Simulation summary

| formula | symmetry | system | theory | remark | result |
|---|---|---|---|---|---|
| gaseous Ir(OH)2 | - | name: dihydroxoiridium | ωB97X-D3(BJ) | a ground state's spin is unsure | ZPE correction 0.703 eV; smallest harmonic wavenumber 38 1/cm; highest harmonic frequency 3868 1/cm |
| RuBr(CO)₄⁺ + Br + 2e⁻ channel in electron ionization of gaseous RuBr₂(CO)₄ | - | - | B2GP-PLYP-D3(BJ)//ωB97X-D3(BJ) | not checked against measurements | thermochemical onset at 0 K 10.28 eV |
| Σ7 (321)[-111] symmetric tilt grain boundary in rock-salt TiN | - | - | r2SCAN + Landauer transport | this method missed its lab check on pure metals' clean boundaries; may not be converged | resistance-area product 1.05 fΩ m²; electron reflection coefficient R (mean) 57.4 %; conductance per area from the Landauer formula 0.5448 ×10¹⁵ S/m² |
| clean ruthenium (0001) surface | - | reaction [C2H5O]* + HfCp(NMe2)3 → NMe2* + [C2H5O]Hf(C5H5)(NMe2)2 (HfCp(NMe2)3 = (cyclopentadienyl)tris(dimethylamido)hafnium) at a full inhibitor layer of ethanol (bound by EtOH → C2H5O* + ½ H2; 5.7 per nm²), 1.57 nm² cell, gas at 10 Pa | transition-state theory on r2SCAN+rVV10 | not checked against measurements; a lower path may exist; an inhibitor lifts off the surface, over an unknown barrier; from a constrained structure, not a true saddle; with estimated vibrations | log10 of net reaction events per site per second at 150 °C, disregarding competing reactions -18.1; log10 of net reaction events per site per second at 250 °C, disregarding competing reactions -16.0; log10 of net reaction events per site per second at 350 °C, disregarding competing reactions -14.5 |
| bare Ru(0001) versus methylated amorphous SiO₂ (SiOCH model) with 2.8 Si-CH₃ per nm² and 1.4 OH per nm² | - | initial uptake of tricarbonyl(trimethylenemethane)ruthenium after the inhibitor aniline (100 Pa; a full layer wherever it stays), precursor at 10 Pa | transition-state theory on optB88-vdW//r2SCAN+rVV10 (no better than guessing on published processes) | r2SCAN+rVV10 missed its lab check on sticking probabilities; first steps on ideal surfaces, not a film's selectivity; one patch of a glass that a learned potential made; the slab may have a lower form; this approach missed its lab check on selectivity; uptake on Ru(0001) may be too high; uptake on SiOCH is rough | orders of magnitude by which uptake on Ru(0001) is faster than on SiOCH at 150 °C 8.2 |
| NH₂/NH-terminated β-Si₃N₄(0001) (6.0 NH₂/nm², 6.0 NH/nm²) | - | etch step (*N)SiF3 + MeOH(g) → *NH + SiF3(OCH3)(g) (MeOH breaking the last Si-N back bond; once the site has reacted with 2 HF; the site also has a dative bond), 1.50 nm² cell | transition-state theory on r2SCAN+rVV10 | this method missed its lab check on barriers; the reference surface relaxed to a lower form | log₁₀ of the barrier-crossing rate (s⁻¹ per free site) from the gas phase at 25 °C and 1 Torr -5.0; log₁₀ of the barrier-crossing rate (s⁻¹ per free site) from the gas phase at 250 °C and 1 Torr -2.5; log₁₀ of the barrier-crossing rate (s⁻¹ per free site) from the gas phase at 600 °C and 1 Torr -1.1; log10 of the forward rate constant (s⁻¹) at 25 °C, starting from the adsorbed reactant -3.5; log10 of the forward rate constant (s⁻¹) at 250 °C, starting from the adsorbed reactant 2.6; log10 of the forward rate constant (s⁻¹) at 600 °C, starting from the adsorbed reactant 5.9 |
| substitutional Ru at the Ni site 0.3 Å below the Ni/Si-terminated NiSi(111) surface | - | axes b < a < c | BEEF-vdW on rescaled rev-vdW-DF2 geometries | the same calculation in rev-vdW-DF2 missed its lab check on pure metals | Ru-for-Ni substitutional energy E_subst (reference states: pure solid Ru, pure ferromagnetic solid Ni) -0.08 eV; impurity segregation energy, E(this site) − E(same site type 4.0 Å deep) -0.10 eV |
| bare C54-TiSi2(001) | - | N atom (bonded to 2 H and N, and to Ti of the surface) of intact adsorbed N2H4, coverage 0.64 per nm² | RPBE ΔSCF on r2SCAN+rVV10 geometries | not checked against measurements; the thin slab distorts; the surface is metastable, as it has a lower form | N 1s core-level shift (CLS) referenced to N with 2 H and one N as neighbors in the free N₂H₄ molecule, with the surface's pre-adsorption work function added -1.21 eV |
| Si | - | Pᵢ | DD-RSH-CAM | a lower state may be missing; this method missed its lab check | upper limit of the stable charge-state range 1 e; lowest thermodynamically stable charge state -1 e |
| HBr-covered rutile TiO₂(110) (5.2 HBr/nm², initially bare) | - | removal of one surface atom as TiBr4(g), 1.15 nm² cell | r2SCAN+rVV10 | not checked against measurements; an upper bound; sensitive to the slab's thickness | ΔE_removal at the most favorable site found, with any ligands drawn from the surface 2.46 eV |
| YPdGe | Imm2 | r2SCAN structure, axes a < c < b | LAK + Boltzmann transport with a constant mean free path | not checked against measurements | orbital magnetoresistance with the field perpendicular to the current (three-axis average, field × mean free path = 100 T nm) 3.9 %; orbital magnetoresistance with the field perpendicular to the current (three-axis average, field × mean free path = 1000 T nm) 96 %; longitudinal orbital MR ratio [ρ(B) − ρ(0)]/ρ(0) at Bℓ = 100 T nm, three-axis mean 1.3 %; longitudinal orbital MR ratio [ρ(B) − ρ(0)]/ρ(0) at Bℓ = 1000 T nm, three-axis mean 19 % |
| amorphous Ga-Zn-O with Ga:Zn = 1:5 | - | O atom (neighbours Zn at 1.90 Å (which has 4 O), Zn at 1.91 Å (4 O), Zn at 1.93 Å (4 O); 2.64 Å from the defect) at interstitial H (charge -1; as H on metal; nearest metals Zn at 1.6 Å, Zn at 1.7 Å, Zn at 2.2 Å, Zn at 2.8 Å and Zn at 3.2 Å) | r²SCAN | not checked against measurements; a learned potential made the glass; usually not the lowest form at this charge; includes a lasting rearrangement of the glass; without the cell's charged background, about 0.2 eV higher per unit of positive charge; with the core hole its sign may differ | initial-state O 1s core-level binding energy shift relative to the O average in the defect-free film -0.68 eV; O 1s binding energy shift in the initial-state approximation, relative to the same atom without the defect -1.08 eV |